At the r2SCAN+rVV10 level, wurtzite AlN with Ca on 2.08% of the cation sites and O on 2.08% of the anion sites (stress-free, single Al47CaN47O special quasirandom structure, lowest-barrier path found without constraints for polarization reversal in 48 formula units) (remark: not checked against measurements) shows a ΔE_sw (switching barrier) of 86.2 meV per formula unit.
According to r2SCAN meta-GGA, an In atom (bonded to 6 O; 3.04 Å from the defect) at interstitial H (charge +1; as a hydroxyl; nearest metals Ga at 2.4 Å, In at 2.6 Å, In at 2.7 Å, Zn at 2.8 Å and In at 3.0 Å) in a-In–Ga–Zn–O with cation ratio In:Ga:Zn = 3:1:1 (remark: such values missed their lab check, which had only other elements; a learned potential made the glass) has a ¹¹⁵In NQCC (C_Q) of 173 MHz and an asymmetry η_Q of the quadrupole coupling tensor of 0.49.
At the r2SCAN+rVV10 level, the removal of one surface atom as Mo(g) on Br adsorbed on clean Mo(100), coverage 10.1 nm⁻² (simulation cell with a 0.79 nm² cross-section parallel to the surface) (remark: not checked against measurements; an upper bound; r2SCAN+rVV10's magnetism here may be an artefact) shows a removal energy at the easiest site found, with any ligands taken from the surface of 6.04 eV.
At the HSE06 on r2SCAN geometries level, titania (TiO2) (I4_1/amd, No. 141) (anatase structure, uniaxial tension along [100], all other stress components relaxed) (remark: the same calculation in r2SCAN missed its lab check; in r2SCAN an instability sets in before the peak) shows an ideal tensile strength estimated at the r2SCAN peak strain of 24.4 GPa.
According to HISS + one-dimensional multiphonon theory with HSE06 coupling, In_Ge–Al_Ge in diamond-cubic germanium (Fd-3m, No. 227) (spin magnetic moments of 0 and 1 μB in charge states 0 and -1, respectively) (remark: the pair isn't bound at some charges; from an extrapolated curve; near or past the s-wave limit, so it only shows fast capture; such values missed their lab check badly, and real capture can be far faster) has a σ_p (direct multiphonon, 300 K, q = -1) of 2.8e-13 cm².
At the r2SCAN meta-GGA level, S_N–Mg_Al in wurtzite aluminum nitride (P6_3mc, No. 186) (charge 0, atom: Mg with 4 N at 1.99 to 2.54 Å and 1 S at 2.34 Å, part of the defect) shows a ground-state Bader charge of Mg of 1.60 e.
At the rev-vdW-DF2 level, SiH2I2/NbSi2(10-12) (Si termination, N(CH3)2 precoverage 3.9 nm⁻²) (1.53 nm² of surface per periodic cell) (remark: this method missed its lab check on clean surfaces; an adsorbed state may be short-lived; it may split as it lands; an adsorbate has partly split; it binds differently on the clean surface) shows a shift in adsorption energy vs. the clean surface (positive if weaker) of 1.18 eV.
At the LAK with a full core hole on r2SCAN geometries level, an O atom (neighbours In at 2.07 Å (which has 5 O), In at 2.09 Å (6 O), In at 2.12 Å (6 O)) in a-In–Ga–Zn–O with cation ratio In:Ga:Zn = 1:2:1 (undefected host, quenched structure no. 6, broadening width 1 eV, energies corrected to reproduce the experimental peak in ZnO) (remark: not checked against measurements; a learned potential made the glass) shows an O K-edge XANES peak height (absolute cross section, peak 1 of 3) of 1.00 Mb, an O K-edge XAS intensity at the top of peak 2 of 3 (as a cross section) of 0.67 Mb and a σ_abs at the 3rd of 3 O K-edge peaks of 0.67 Mb.
According to HSE06 hybrid DFT, Mg_In–Ge_In in bixbyite indium sesquioxide (Ia-3, No. 206) (charge +1, spin 1/2, on the In site with 6 O at a mean 2.18 Å and the In site with 6 O at a mean 2.19 Å, about C1 symmetry, nucleus: In with 6 O at 2.11 to 2.29 Å, 2.29 Å from the atom with the most spin) (remark: a lower, rearranged state exists; the isotropic part lacks core polarization) has a smallest-magnitude principal value of the ¹¹⁵In hyperfine tensor of -60.2 MHz, a principal ¹¹⁵In hyperfine coupling constant of intermediate magnitude of -61.7 MHz and a ¹¹⁵In hyperfine A-tensor eigenvalue with the largest absolute value of -68.0 MHz.
According to RPBE on r2SCAN geometries, vacancy-mediated Co diffusion in nickel disilicide (NiSi2) (Fm-3m, No. 225) (occupying the Ni lattice site, associated with a missing Ni atom) (remark: not checked against measurements) has a binding energy of the solute–vacancy pair (positive values mean binding) of 0.00 eV.
At the r2SCAN-D4/SMD//B3LYP-D4 with 12 explicit outer waters level, [Mo(H2O)6]3+ + C5H7O2- = [Mo(C5H7O2)(H2O)4]2+ + 2 H2O (aqueous) (ligand, in any protonation state: acetylacetonate) (remark: the same calculation in ωB97M-V/SMD missed its lab check; the method's mean absolute error on like measurements is 2.9 log units) shows a log10 of the association constant at 25 °C of 16.5.
At the harmonic transition-state theory on RPBE//rev-vdW-DF2 level, the fragmentation of surface-bound SiCl3CH3 into CH3 and SiCl3 adsorbates on NiSi(010) (Ni and Si in the terminating layer, unit cell edges b < a < c) (remark: a lower path, on which other bonds change too, may exist; only an estimate, as no saddle converged) shows a base-10 logarithm of the per-site reverse rate constant in s⁻¹ at 300 °C and unit coverages of -9.4 and a log10 of the probability of reaction per surface impingement from the gas at 300 °C of -24.9.
According to r2SCAN ΔSCF on HSE06 geometries, an O atom (bonded to 2 Si at 1.61 to 1.67 Å with an angle of 126°; 2.4 Å from the defect's centre; 0.8 Å into the amorphous Si3N4 from the interface) at a Si dangling bond (backed by two N and one O) with added Br (charge 0; 0.2 Å into the amorphous SiO2 from the interface) in a stack of layer of SiO2 on top of Si3N4 (remark: atoms' shifts narrowly missed their lab check; one small model of the interface; includes this model's interface dipole) has a ΔBE(O 1s) vs. the interior mean of defect-free amorphous SiO2 of -0.29 eV.
According to DFT (PBEsol), a Pt adatom on Ir(100) (remark: the same calculation in r2SCAN+rVV10 missed its lab check on barriers) has an E_a for hopping along the fast-diffusion direction of 1.072 eV and an E_exch, barrier for swapping with a top-layer atom of 1.169 eV.
According to r2SCAN on r2SCAN+rVV10 geometries, an O atom (in C5O5W; bonded to C; 5.6 Å above the adsorbate-free surface's top heavy atom) of the adsorbed product of the step W(CO)6 → W(CO)5* + CO on surface-hydroxylated (0001) α-Al2O3 (areal density of bridging OH = 15.3 nm⁻²) (surface coverage 0.73 nm⁻²) (remark: the product may have lower forms) has a ground-state Bader charge of O of -1.16 e, an O Bader charge (core-hole state, incl. hole charge) of -0.67 e and an increase in the adsorbate's Bader electron population with the core hole (an overestimate of the charge transfer) of 0.13.
According to r2SCAN meta-GGA, As on Al's site at the Al core of the 90° Shockley partial in AlAs (F-43m) (Burgers vector 1/6⟨112⟩, line along ⟨110⟩, glide plane (111), core structure: glide set, with the double-period reconstruction, one defect per 16.1 Å of line) (remark: this method missed its lab check in Si; includes the potential of a charged line, which depends on the cell) has a segregation energy to the dislocation with E_F at VBM + 0.78 eV, sign chosen so that positive means attraction of 2.14 eV and a segregation energy to the dislocation with E_F at VBM + 1.29 eV, sign chosen so that positive means attraction of 1.54 eV.